Calculated properties

With PET-MAD-S 1.6 (machine-learned potential), we obtain for a neutral Cd-on-In antisite in CuCd2InSe4 [Cm] (32-atom cell, from the pure elements) a formation energy of 0.3 eV.
Calculations on a neutral Se vacancy (site 2 of 3) in wurtz-stannite AgCd2GaSe4 [Pmn21] (32-atom cell, from the pure elements) with r²SCAN yield a formation energy of 2.7 eV.
Calculations on a neutral vacant Ni site (site 1 of 4) in rhombohedral Sc3Ni8In intermetallic [R3m, No. 160] (pure-element reservoirs, 36-atom supercell) with HSE (remark: doubtful: it includes the strain energy of another functional's geometry) yield a formation energy of 1.3 eV.
With r2SCAN+D4, we obtain for a neutral Ag self-interstitial in tetragonal Sr2CaAg2 intermetallic [P4/mbm, No. 127] (pure-element reservoirs, 30-atom supercell) a formation energy of 0.5 eV.